{"compound": "HfZrCN", "space_group": "P4/mmm", "method": "PBE", "D(E) averaged from about 0.2 eV below to about 0.2 eV above E_F [states/eV per atom]": 0.234, "average Fermi velocity [10⁵ m/s]": 8.589, "Voigt–Reuss–Hill shear modulus [GPa]": 184.2, "E_VRH [GPa]": 442.6, "elastic tensor component C11 [GPa]": 483.6, "elastic tensor component C12 [GPa]": 144.1}
{"compound": "Ru4Pt", "space_group": "P-3m1", "system": "-2% biaxial strain in the (0001) plane", "method": "PBE", "D(E) averaged from about 0.2 eV below to about 0.2 eV above E_F [states/eV per atom]": 0.909, "elastic strain energy [meV/atom]": 21.91, "⟨σ_∥⟩ (tension positive) [GPa]": -13.19}
{"compound": "RbLaRu2O6", "space_group": "P4/mmm", "system": "on the lattice of KLaRu2O6", "method": "PBE", "D(E) averaged from about 0.2 eV below to about 0.2 eV above E_F [states/eV per atom]": 0.701, "spin polarization near E_F [%]": 11.96, "max. atomic spin moment m_s [Bohr magnetons]": 0.310}
{"compound": "Ti3TaSi3Ge", "space_group": "Pm, no. 6", "method": "PBEsol", "D(E) averaged from about 0.2 eV below to about 0.2 eV above E_F [states/eV per atom]": 0.556}
{"compound": "Pr2CN2O2", "space_group": "P-3m1, no. 164", "system": "ε_[11-20] = -0.75%, uniaxial", "method": "PBEsol", "D(E) averaged from about 0.2 eV below to about 0.2 eV above E_F [states/eV per atom]": 1.693, "spin polarization near E_F [%]": 100, "max. atomic spin moment m_s [Bohr magnetons]": 1.873, "elastic strain energy [meV/atom]": -0.126, "longitudinal stress in uniaxial tension (+) or compression (−) [GPa]": -0.925}
{"compound": "Sn2Cd2Se3Te", "space_group": "P4/mmm, no. 123", "method": "LDA", "D(E) averaged from about 0.2 eV below to about 0.2 eV above E_F [states/eV per atom]": 0.200, "Voigt–Reuss–Hill shear modulus [GPa]": 30.54, "E_VRH [GPa]": 78.91, "elastic tensor component C11 [GPa]": 139.5, "elastic tensor component C12 [GPa]": 27.95, "elastic tensor component C13 [GPa]": 24.75}
{"compound": "tungsten disulfide", "space_group": "P-3m1, no. 164", "system": "at 3 gigapascals", "method": "vdW-DF", "D(E) averaged from about 0.2 eV below to about 0.2 eV above E_F [states/eV per atom]": 0.396, "average Fermi velocity [10⁵ m/s]": 4.194, "enthalpy difference with respect to the R3m structure [meV/atom]": 278.4}
{"compound": "dihafnium nitride", "space_group": "P4_2/mnm, no. 136", "method": "PBEsol", "D(E) averaged from about 0.2 eV below to about 0.2 eV above E_F [states/eV per atom]": 0.406}
{"compound": "Mn3Fe3Sn2", "space_group": "P-6m2, no. 187", "system": "under biaxial strain of +3% in the (0001) plane, other dimensions fixed", "method": "AM05", "remark": "doubtful: the cell may not be fully relaxed", "D(E) averaged from about 0.2 eV below to about 0.2 eV above E_F [states/eV per atom]": 1.030, "spin polarization near E_F [%]": -26.49, "max. atomic spin moment m_s [Bohr magnetons]": 2.620}
{"compound": "V2SSe3", "space_group": "P3m1", "system": "on the lattice of W2SSe3", "method": "PBE+D3(BJ)", "D(E) averaged from about 0.2 eV below to about 0.2 eV above E_F [states/eV per atom]": 0.388, "spin polarization near E_F [%]": -22.47, "max. atomic spin moment m_s [Bohr magnetons]": 0.872}
{"compound": "Co2Ni2PtSi3", "space_group": "Pm, no. 6", "method": "RPBE", "D(E) averaged from about 0.2 eV below to about 0.2 eV above E_F [states/eV per atom]": 0.696, "spin polarization near E_F [%]": -22.03, "max. atomic spin moment m_s [Bohr magnetons]": 0.990}
{"compound": "Ge5Sn", "space_group": "P3m1, no. 156", "method": "optB86b-vdW", "D(E) averaged from about 0.2 eV below to about 0.2 eV above E_F [states/eV per atom]": 0.053}
{"compound": "rock-salt HfN", "space_group": "Fm-3m", "method": "PBEsol", "D(E) averaged from about 0.2 eV below to about 0.2 eV above E_F [states/eV per atom]": 0.302, "average Fermi velocity [10⁵ m/s]": 11.01}
{"compound": "Ba6PtSnO2", "space_group": "P4/mmm, no. 123", "method": "WC", "D(E) averaged from about 0.2 eV below to about 0.2 eV above E_F [states/eV per atom]": 0.567}
{"compound": "Li4Cu2GeSb", "space_group": "P-4m2, no. 115", "method": "PBEsol", "D(E) averaged from about 0.2 eV below to about 0.2 eV above E_F [states/eV per atom]": 0.212}
{"compound": "AuCr2GaO4", "space_group": "C2/m, no. 12", "system": "-2% biaxial strain parallel to (001)", "method": "PBEsol", "remark": "not the ground state", "D(E) averaged from about 0.2 eV below to about 0.2 eV above E_F [states/eV per atom]": 0.178, "spin polarization near E_F [%]": 18.87, "max. atomic spin moment m_s [Bohr magnetons]": 2.263, "elastic strain energy [meV/atom]": 8.673, "⟨σ_∥⟩ (tension positive) [GPa]": -6.359}